First-principles data

Ga2NbO8Ta (space group Cm) | LDA (remark: doubtful: it includes the strain energy of another functional's geometry) | mixing energy relative to GaNbO4 and GaTaO4 in the C2/m structure 0.258 meV atom⁻¹